With r²SCAN, we obtain for Ba3O2Sn2Sr3 [R-3m] a VRH shear modulus G of 33.19 GPa, a polycrystalline Young's modulus (Hill) of 79.66 GPa, an elastic tensor component C11 of 89.06 GPa, an elastic tensor component C12 of 21.58 GPa, an elastic tensor component C13 of 21.46 GPa and an elastic tensor component C33 of 91.12 GPa. With MACE-MPA-0 (machine-learned potential), we obtain for CaInMg [Pnma] a VRH shear modulus G of 16.98 GPa, a polycrystalline Young's modulus (Hill) of 43.35 GPa, a polycrystalline Poisson's ratio ν (Hill average) of 0.276, a longitudinal wave velocity of the polycrystalline aggregate of 3.941 km/s, a transverse sound velocity v_t of the polycrystalline aggregate of 2.191 km/s and an elastic-constant Debye temperature T_D of 239.1 K. With SevenNet-l3i5+D3(BJ) (machine-learned potential), we obtain for Cd4OSSe2 [Pc] a VRH shear modulus G of 12.49 GPa, a polycrystalline Young's modulus (Hill) of 35.09 GPa, a maximum zone-centre phonon frequency ω_max of the modelled cell of 373.7 cm⁻¹, an energy of mixing ΔE_mix (reference states: Cd4OS3 and Cd4OSe3, both in space group Pmn21) of -1.074 meV/atom, a polycrystalline Poisson's ratio ν (Hill average) of 0.404 and a longitudinal wave velocity of the polycrystalline aggregate of 3.722 km/s. Calculations on AlBaInPo4 [I222] with PET-MAD-S 1.6 (machine-learned potential) yield a VRH shear modulus G of 11.49 GPa, a polycrystalline Young's modulus (Hill) of 29.12 GPa, a maximum zone-centre phonon frequency ω_max of the modelled cell of 288.8 cm⁻¹, an energy of mixing ΔE_mix (reference states: BaAl2Po4 and BaIn2Po4, both in space group I422) of 0.925 meV/atom, a polycrystalline Poisson's ratio ν (Hill average) of 0.267 and a longitudinal wave velocity of the polycrystalline aggregate of 2.326 km/s. With PET-OMat-S (machine-learned potential), we obtain for As4BCs6Ga [C2] (remark: doubtful: it relaxed to a cell whose proportions differ from the given one's by over 8%) a VRH shear modulus G of 4.26 GPa, a polycrystalline Young's modulus (Hill) of 11.21 GPa, a maximum zone-centre phonon frequency ω_max of the modelled cell of 930.0 cm⁻¹, an energy of mixing ΔE_mix (reference states: Cs3BAs2 and Cs3GaAs2, both in space group C2/c) of 8.332 meV/atom, a polycrystalline Poisson's ratio ν (Hill average) of 0.317 and a longitudinal wave velocity of the polycrystalline aggregate of 2.079 km/s. Calculations on MoCoNi [P3m1] with MACE-MPA-0 (machine-learned potential) yield a VRH shear modulus G of 43.94 GPa, a polycrystalline Young's modulus (Hill) of 122.8 GPa, an elastic tensor component C11 of 298.9 GPa, an elastic tensor component C12 of 195.5 GPa, an elastic tensor component C13 of 117.2 GPa and an elastic tensor component C33 of 348.6 GPa. With PET-OMat-S+D3(BJ) (machine-learned potential), we obtain for BiBr6CsLi2 [R-3] a VRH shear modulus G of 6.38 GPa, a polycrystalline Young's modulus (Hill) of 16.49 GPa, an elastic tensor component C11 of 27.67 GPa, an elastic tensor component C12 of 9.40 GPa, an elastic tensor component C13 of 6.68 GPa and an elastic tensor component C33 of 20.05 GPa. Calculations on IrLa3Ni2Zn3 [P-6] with PET-OMat-S (machine-learned potential) yield a VRH shear modulus G of 27.24 GPa, a polycrystalline Young's modulus (Hill) of 73.06 GPa, a maximum zone-centre phonon frequency ω_max of the modelled cell of 170.4 cm⁻¹, an energy of mixing ΔE_mix (reference states: LaIrZn and LaNiZn, both in space group P-62m) of -14.36 meV/atom, a polycrystalline Poisson's ratio ν (Hill average) of 0.341 and a longitudinal wave velocity of the polycrystalline aggregate of 3.686 km/s.